Calculated properties

GGA-PBEsol gives the band of the bend of OH bonded to Si (mixed with the Si-O stretch of OH bonded to Hf and Si; motion of the slab's own bonds; one mode per cell) at the reacting site after the step O-Hf(OMe)3* + H2S → O-Hf(OMe)2(SH)* + MeOH (earlier: Hf(OMe)4 monomer binds at O-H and loses OMe as MeOH) on α-cristobalite SiO2(101) with 4.9 single silanols per nm² (1.6 nm² cell) (remark: not checked against measurements; the product may have lower forms; less sure, as it couples to atoms that were held; rough, from few k-points) an infrared band strength per cell, summed over the two in-plane axes of 300 km/mol.